Simulation summary

[PBEsol+DMFT] Fe2PtPdNi2 (P4/mmm): largest lasting moment of a d shell in the paramagnet = 2.641 μB, largest instantaneous moment of a d shell = 2.835 μB
[PBEsol+DMFT] Fe2Al (I4/mmm): largest lasting moment of a d shell in the paramagnet = 1.445 μB, largest instantaneous moment of a d shell = 2.165 μB, mass enhancement of the quasiparticles = 3.695
[PBEsol+DMFT] HfFeCo4 (F-43m), point defect Au(Co), 1 in 16: largest lasting moment of a d shell in the paramagnet = 2.614 μB, largest instantaneous moment of a d shell = 2.797 μB
[PBEsol+DMFT] hcp Co, point defect Al(Co), 1 in 36: largest lasting moment of a d shell in the paramagnet = 0.710 μB, largest instantaneous moment of a d shell = 1.609 μB
[PBEsol+DMFT] MoV3Se8 (Pm): largest lasting moment of a d shell in the paramagnet = 0.596 μB, largest instantaneous moment of a d shell = 1.882 μB
[PBEsol+DMFT] FePd5Au2 (I4/mmm), point defect Os(Fe), 1 in 4 (remark: doubtful: differences from other cells or methods may come from unequal k-meshes, smearings or other settings): largest lasting moment of a d shell in the paramagnet = 2.990 μB, largest instantaneous moment of a d shell = 3.076 μB
[PBEsol+DMFT] Co2Pt2Ni3 (Cm): largest lasting moment of a d shell in the paramagnet = 1.418 μB, largest instantaneous moment of a d shell = 1.833 μB, mass enhancement of the quasiparticles = 3.046
[PBEsol+DMFT] Hf6Ni2CO (C2/m): largest lasting moment of a d shell in the paramagnet = 0.039 μB, largest instantaneous moment of a d shell = 1.062 μB, mass enhancement of the quasiparticles = 1.057
[PBEsol+DMFT] CrMnRuSb (110) (F-43m), 4.3 Å film: largest lasting moment of a d shell in the paramagnet = 3.941 μB, largest instantaneous moment of a d shell = 4.098 μB
[PBEsol+DMFT] RuCo4Cu4 (I4/mmm): largest lasting moment of a d shell in the paramagnet = 1.008 μB, largest instantaneous moment of a d shell = 1.664 μB, mass enhancement of the quasiparticles = 2.361
[PBEsol+DMFT] NiSiP2 (11-20) (P3m1), 5.2 Å film: largest lasting moment of a d shell in the paramagnet = 0.174 μB, largest instantaneous moment of a d shell = 0.997 μB, mass enhancement of the quasiparticles = 1.265
[PBEsol+DMFT] Sr2NiO3Cl, (100) film, about 8 Å thick: largest lasting moment of a d shell in the paramagnet = 0.995 μB, largest instantaneous moment of a d shell = 1.469 μB, mass enhancement of the quasiparticles = 3.360
[PBEsol+DMFT] ZrTiAs (I4/mmm): largest lasting moment of a d shell in the paramagnet = 0.201 μB, largest instantaneous moment of a d shell = 1.644 μB, mass enhancement of the quasiparticles = 1.196
[PBEsol+DMFT] Ti2PbN (R-3m): largest lasting moment of a d shell in the paramagnet = 0.155 μB, largest instantaneous moment of a d shell = 1.573 μB, mass enhancement of the quasiparticles = 1.206
[PBEsol+DMFT] RuCo (R-3m), point defect Ag(Ru) (next to 6 Co and 6 Ru), 25% Ag: largest lasting moment of a d shell in the paramagnet = 1.273 μB, largest instantaneous moment of a d shell = 1.773 μB
[PBEsol+DMFT] LaCr4Al8 (C2/m), Pb substituting for Al (14-fold site), 1 in 16: largest lasting moment of a d shell in the paramagnet = 1.047 μB, largest instantaneous moment of a d shell = 2.279 μB
[PBEsol+DMFT] VSiSb (P4/nmm), point defect Nb(V), 1 in 8: largest lasting moment of a d shell in the paramagnet = 0.129 μB, largest instantaneous moment of a d shell = 1.847 μB
[PBEsol+DMFT] TiSe2 (R-3m): largest lasting moment of a d shell in the paramagnet = 0.056 μB, largest instantaneous moment of a d shell = 1.466 μB, mass enhancement of the quasiparticles = 1.099
[PBEsol+DMFT] ZrMn6GaSn5 (P-6m2), neutral Sn vacancy (site 1 of 4), 39-atom cell: largest lasting moment of a d shell in the paramagnet = 3.340 μB, largest instantaneous moment of a d shell = 3.535 μB
[PBEsol+DMFT] Fe5Ga (C2/m), point defect Zn(Ga), 1 in 4: largest lasting moment of a d shell in the paramagnet = 2.222 μB, largest instantaneous moment of a d shell = 2.563 μB
[PBEsol+DMFT] MnIrCl6 (C2): largest lasting moment of a d shell in the paramagnet = 4.644 μB, largest instantaneous moment of a d shell = 4.685 μB
[PBEsol+DMFT] MoVSe2Te2 (P3m1), point defect Cr(V), 1 in 4: largest lasting moment of a d shell in the paramagnet = 2.028 μB, largest instantaneous moment of a d shell = 2.722 μB
[PBEsol+DMFT] Ag2FeSnS4 (Pmn21) (remark: not the ground state): largest lasting moment of a d shell in the paramagnet = 3.760 μB, largest instantaneous moment of a d shell = 3.825 μB
[PBEsol+DMFT] Hf3VS4Se4 (Pm): largest lasting moment of a d shell in the paramagnet = 1.134 μB, largest instantaneous moment of a d shell = 2.000 μB